DFT results

## Pt2Bi [P63/mmc], (11-21) surface
r²SCAN+rVV10 results
remark: perhaps lowered by a distortion
surface energy per unit area: 0.61 J/m^2